A C atom (in C4H13N2OTi; bonded to 3 H and N; one of 4 alike) of the adsorbed product of the step O-Ti(NMe2)3* + H2O → O-Ti(NMe2)2(OH)* + HNMe2 (earlier: Ti(NMe2)4 binds at O-H and loses NMe2 as HNMe2) on hydroxylated hexagonal La2O3(0001) with a surface OH concentration of 10.0 × 10¹⁴ cm⁻² (adsorbed at a surface density of 0.83 × 10¹⁴ per cm²) was studied in r²SCAN ΔSCF on r²SCAN+rVV10 geometries (remark: not checked against measurements; one of several forms of this termination; the surface is metastable, as it has a lower form; the product may have lower forms; a little less sure, as it converged slowly), where its C 1s core-level shift vs. C bonded to 3 H and N in gas-phase Ti(NMe2)4, averaged over 8 such atoms equals -1.39 eV and its final-state (screening) part of the C 1s shift (relative to C bonded to 3 H and N in gaseous Ti(NMe2)4, a mean over 8 such atoms) equals -0.76 eV.
Within HSE06, Fe on Al's site in Ga7AlAs8 [F-43m] (an ordered alloy) is found to have a dNN(Fe–As) at q = 0 of 2.43 Å, a Fe off-site displacement, q = 0 of 0.02 Å, a dNN(Fe–As) at q = -1 of 2.45 Å and a Fe off-site displacement, q = -1 of 0.02 Å.
Cd on a lattice site in Si (spin magnetic moments of 1 and 0 μB in charge states -1 and -2, respectively) was studied in DD-r²SCAN, where its charge-state transition level (−/2−) referenced to the VBM equals 0.81 eV and its charge-state transition level (−/2−) under the CBM equals 0.34 eV. Experiment gives Si (Fd-3m) a defect level above the valence band of 0.55 eV (for Cd, double acceptor, (0/-), substitutional) and a defect level below the conduction band of 0.45 eV (for Cd, double acceptor, (-/--), substitutional).
Within HSE06 on r²SCAN geometries, an In atom (bonded to 6 O; 3.26 Å from the defect) at an O vacancy with one H 4.1 Å away (charge -1; as H on metal; the missing O was bonded to 1 In and 2 Ga; the metals nearest to the vacant site are In at 1.6 Å, In at 1.6 Å, In at 2.9 Å, In at 3.2 Å and Ga at 3.5 Å) in a-In-Ga-O (cation ratio In:Ga = 2:1) (remark: such values missed their lab check, which had only other elements; a learned potential made the glass; metals trap two of the electrons, and in HSE06 such forms are almost never as stable as charge +1) is found to have a ¹¹⁵In C_Q of 254 MHz.
Within DD-r²SCAN, a pair made of Be on the Al site and Hf on the Al site in AlN (lowest-energy configuration for each charge state) (remark: not checked against measurements) is found to have a relaxation volume in charge state -1 with the Fermi level at the valence band maximum of 5.1 Å^3, a relaxation volume (charge state -1, electron reservoir at the CBM) of -1.9 Å^3, a sensitivity of the defect formation energy to biaxial tensile strain in the (001) plane, charge state -1, electron chemical potential at the VBM of -265 meV/%, a strain derivative of the defect formation energy for uniaxial stress along [100] (tensile strain positive), charge state -1, EF at the VBM, minimum over defect orientations of -104 meV/% and a max. dE_f/dε over orientations (uniaxial stress ∥ [100], tensile ε > 0, q = -1, EF = E_VBM) of -87 meV/%.
the reaction AlI3* → AlI2* + I* on Al/Ir-terminated IrAl(110) precovered with 15.6 Ir per nm² (1.02 nm² cell) was studied in RPBE//rev-vdW-DF2, where its transition-state energy referenced to the vapour-phase reactant equals -1.63 eV.
An isolated [100] nanowire with a diameter of 0.94 nm, made of Al3Zr [I4/mmm] (D023, Al12Zr4 per 16-atom repeat, 300 K, conduction along the wire) was studied in r2SCAN (remark: not checked against measurements; magnetic here, unlike the bulk, perhaps spuriously; its moments gain little, and may vanish with more k-points), where its ballistic electrical conductance for a chemical potential shift of -0.2 eV equals 4.60 G₀, its ballistic electrical conductance for a chemical potential shift of -0.1 eV equals 4.04 G₀, its ballistic electrical conductance for a chemical potential shift of +0.1 eV equals 5.16 G₀ and its ballistic electrical conductance for a chemical potential shift of +0.2 eV equals 5.34 G₀.
A pair made of Hf on the Si site and a Cu interstitial in quartz (SiO2) [P3_221] (charge +2, spin 1/2, about C1 symmetry, nucleus: O with 1 Si at 1.65 Å, 1 Hf at 2.00 Å and 1 Cu at 2.08 Å, 2.08 Å from the atom with the most spin) was studied in r²SCAN on HSE06 geometries, where its ¹⁷O quadrupole coupling constant equals 3.58 MHz and its ∫(ρ↑ − ρ↓) dV over the atom's Voronoi cell equals 0.069 electrons.
Within r2SCAN, a Si dangling bond (backed by one Ge, one O and one Si) with B in place of the Si near the interface of HfO2/SiO2 on Si0.5Ge0.5(001) strained to Si (0.6 Å into the Si0.5Ge0.5 from interface 1, the upper (001) face of Si0.5Ge0.5 against SiO2) (remark: one site in one model; shallow levels aren't counted) is found to have a thermodynamically stable charge state for all Fermi levels in the Si0.5Ge0.5 gap of 0.00 e.
an N vacancy with added 2 F near the interface of pseudomorphic Al0.25Ga0.75N on GaN(0001) (1.0 Å into the Al0.25Ga0.75N from interface 1, the Ga face, (0001), of GaN against Al0.25Ga0.75N) was studied in HISS (remark: one site in one model; not checked against measurements), where its reaction energy ΔE of passivation by atom exchange with F2 molecules, for a Fermi level in the middle of the GaN band gap (ΔE < 0 if exothermic) equals -7.23 eV and its passivation reaction energy (negative if exothermic) from 2 HF, releasing H2 (Fermi level at mid-gap of GaN) equals -1.15 eV.
Within r2SCAN, AlN (space group P6_3mc) doped with 6.7×10²⁰ cm⁻³ of O replacing 1.39% of the N atoms (periodic neutral impurities, r2SCAN lattice of the undoped host) (remark: the same calculation in HSE06 missed its lab check) is found to have a spin-orbit-induced relative change in m*_opt of the undoped host at equivalent rigid-band electron doping of 0.0 %.
An In atom (bonded to 6 O at 2.13 to 2.28 Å) (the higher in coupling of 2 such) in a-In-Zn-O (cation ratio In:Zn = 5:1) (melt-quench model no. 5, without defects) was studied in r2SCAN (remark: such values missed their lab check, which had only other elements; a learned potential made the glass), where its ¹¹⁵In C_Q equals 207 MHz and its electric-field-gradient (EFG) asymmetry η equals 0.57.